single Nb adatom at a close-packed step on Nb(110)
functional: PBEsol
remark: the same calculation in r2SCAN+rVV10 missed its lab check on barriers
hopping barrier on the upper terrace: 0.252 eV
hopping barrier along the step's foot: 0.373 eV
barrier for descending the step by a hop, from its upper edge: 1.596 eV
Ehrlich-Schwoebel barrier by a hop (descent saddle less terrace saddle): 1.099 eV
barrier for descending the step by exchange, from its upper edge: 0.266 eV
Ehrlich-Schwoebel barrier by exchange (descent saddle less terrace saddle): -0.231 eV

reaction Ru(dmpd)2* → Ru(CH3C(CH)CHC(CH2)CH3)(dmpd)* + H* on Ru(10-15) precovered with 1.2 dmpd per nm², 1.69 nm² cell, dmpd: 2,4-dimethylpentadienyl
functional: optB88-vdW//rev-vdW-DF2
remark: the same calculation in rev-vdW-DF2 missed its lab check on clean surfaces' barriers
energy of the transition state relative to the gas-phase reactant: -2.84 eV
energy of the transition state less that on the clean surface, both relative to the gas: 1.53 eV